DFT results

MnTi2ZrO6 (R3); PET-OMat-S (machine-learned potential); single-crystal elastic constant C44: 57.87 GPa; Poisson's ratio from the Hill-averaged bulk and shear moduli: 0.346; v_L (polycrystal): 7.171 km/s; polycrystalline transverse sound velocity: 3.482 km/s; Debye characteristic temperature from elastic data: 515.8 K
WMoCo6 (P-6m2); PET-OMat-S (machine-learned potential); single-crystal elastic constant C44: 115.3 GPa
CrNbN2 (R-3m); PET-OMat-S (machine-learned potential); single-crystal elastic constant C44: 135.1 GPa; Poisson's ratio from the Hill-averaged bulk and shear moduli: 0.329; v_L (polycrystal): 7.743 km/s; polycrystalline transverse sound velocity: 3.913 km/s; Debye characteristic temperature from elastic data: 609.5 K
Hf₃W₂Si₃ (P6₃/mcm); MACE-MPA-0 (machine-learned potential); single-crystal elastic constant C44: 61.10 GPa